DFT results

| crystal | case | functional | remark | result |
|---|---|---|---|---|
| 4H-SiC (space group P6₃mc) in which S replaces 2.78% of the C atoms (1.3×10²¹ cm⁻³) | ordered neutral dopants, h site next to 4 Si, undoped-host r2SCAN lattice, site symmetry Cs, no SOC | HSE06 on r2SCAN geometries | not checked against measurements; another form is close in energy, and other methods may prefer it | calculated VBM-referenced mean energy of the in-gap impurity band (IB) 2.23 eV; calculated offset from the valence band maximum to the bottom of the in-gap dopant band 2.00 eV; calculated in-gap impurity band top (VBM = 0) 2.43 eV; in-gap impurity band filling 100 %; fraction of the in-gap impurity band localized on S 3 %; in-gap IB weight on the NN atoms of S 25 % |
| 4H-SiC:S (P63mc, 1.56% of Si sites, [S] = 7.6×10²⁰ cm⁻³) | ordered neutral dopants, h site next to 4 C, undoped-host r2SCAN lattice, site symmetry Cs, no SOC | HSE06 on r2SCAN geometries | not checked against measurements; another form is close in energy, and other methods may prefer it | calculated VBM-referenced mean energy of the in-gap impurity band (IB) 1.22 eV; calculated offset from the valence band maximum to the bottom of the in-gap dopant band 1.11 eV; calculated in-gap impurity band top (VBM = 0) 1.31 eV; in-gap impurity band filling 100 %; fraction of the in-gap impurity band localized on S 22 %; in-gap IB weight on the NN atoms of S 40 % |
| 2H-MoS₂ (P63/mmc) substitutionally doped with osmium to 7.7×10²⁰ cm⁻³ (4.17% of the molybdenum sites) | bulk, supercell with neutral dopants, fixed undoped r2SCAN+rVV10 lattice, Wyckoff site symmetry mm2, spin-orbit coupling omitted | HSE06 on r2SCAN+rVV10 geometries | not checked against measurements; the valence band edge is ill-defined | calculated VBM-referenced mean energy of the in-gap impurity band (IB) 0.25 eV; calculated offset from the valence band maximum to the bottom of the in-gap dopant band 0.13 eV; calculated in-gap impurity band top (VBM = 0) 0.31 eV; in-gap impurity band filling 100 %; fraction of the in-gap impurity band localized on Os 22 %; in-gap IB weight on the NN atoms of Os 12 % |
| Si (Fd-3m) with O on 3.12% of the Si sites (1.5×10²¹ cm⁻³) | periodic array of neutral dopants, at the undoped r2SCAN lattice, site symmetry mm2, no spin-orbit coupling | TASK on r2SCAN geometries | not checked against measurements; the host is distorted throughout the cell | calculated VBM-referenced mean energy of the in-gap impurity band (IB) 0.93 eV; calculated offset from the valence band maximum to the bottom of the in-gap dopant band 0.70 eV; calculated in-gap impurity band top (VBM = 0) 1.32 eV; in-gap impurity band filling 0.0 %; fraction of the in-gap impurity band localized on O 2 %; in-gap IB weight on the NN atoms of O 49 % |